Within DFT-HSE06, CdGe₂SnO₅ in P3m1, trigonal (keeping the MgGe₂SnO₅ lattice) is found to have a calculated band gap of 0.00 eV.